DFT results

At the r²SCAN+rVV10 level, ReH7C2O5 (No. 2) shows a C24 of 2.7 GPa, a C25 of 1.7 GPa, a C26 of -2.7 GPa, a C34 of 1.5 GPa, a C35 of 2.2 GPa and a C36 of 1.7 GPa.

According to r²SCAN+rVV10, PaAsS4 (C2) has a CB effective mass mn* within the layers of 2.6 m0, a DOS effective mass md* of the conduction band of 7.3 m0, a conduction-band effective DOS at 300 K of 5e+20 per cm³, an E_CB2 − E_CB1 of 0.06 eV, a mh* of 0.86 m0 and an in-plane hole mass of 0.63 m0.

According to r²SCAN, ZrAgB (No. 63) has a C_abs/V of a small sphere in water (400–700 nm) of 15 μm²/μm³ and a C_abs/V of a small sphere in water (700–1350 nm) of 5.5 μm²/μm³.

At the r²SCAN level, HfNi2ZnAl4 (No. 139) shows an electric field gradient Vzz at Hf of -0.35 ×10²¹ V/m², an EFG asymmetry parameter η at the Hf site of 0.00, an absolute value of eQV_zz/h at the hafnium nucleus of 28.4 MHz, a highest Hf NQR frequency of 6.08 MHz, an electric field gradient Vzz at Ni of -1.73 ×10²¹ V/m² and an EFG asymmetry parameter η at the Ni site of 0.00.

At the r²SCAN level, La3ScZn4 (No. 123) shows an unscreened intraband plasma energy of 3.32 eV, a lowest principal unscreened plasma frequency of 1.90 eV, a lowest volume plasmon energy Ep of 12.00 eV, a localised surface plasmon Q factor (−ε1/ε2) for 633 nm light of 0.35, a total solar absorptance of an opaque surface of 36 % and a T_lum (film thickness 10 nm) of 24 %.

According to r²SCAN shifted to the HSE06 gap, CdGaAlS4 (No. 82) has a n(E ⊥ c) at 589 nm of 2.33 and a refractive index along the c axis at 589 nm of 2.30.

At the HSE06 level, PbHfS3 (No. 62) shows a theoretical lowest direct bandgap of 2.17 eV, a theoretical band gap with SOC of 2.01 eV and a theoretical smallest direct gap including spin–orbit coupling (SOC) of 2.16 eV.

At the r²SCAN level, BaScPt2Ga2 (No. 164) shows an unscreened intraband plasma energy of 4.05 eV, a lowest principal unscreened plasma frequency of 2.07 eV, a lowest volume plasmon energy Ep of 11.63 eV, a localised surface plasmon Q factor (−ε1/ε2) for 633 nm light of 0.14, a total solar absorptance of an opaque surface of 43 % and a T_lum (film thickness 10 nm) of 38 %.

At the r²SCAN level, Mg2Ir2Si (P4/mbm) shows a ρλ product along the least favorable axis of 26.8 ×10⁻¹⁶ Ω m².

At the r²SCAN+U level, Ba7CuFe6F34 (C2/m) shows a magnetic moment of 0.19 μB per atom.

At the r²SCAN shifted to the HSE06 gap level, BaMoO3(SeO3) (No. 14) shows a threshold energy for direct absorption of 1 per micrometer of 4.58 eV, a theoretical E_onset − Eg of 0.15 eV, a threshold energy for direct absorption of 10 per micrometer of 4.76 eV, a direct absorption coefficient at 589 nm of 0.00 per μm and a theoretical maximum power conversion efficiency of a 0.5 μm thick solar cell from direct absorption of 0.0 %.

At the r²SCAN level, YAu3 (No. 194) shows a DOS at the Fermi level (SOC included) of 0.37 per eV per atom.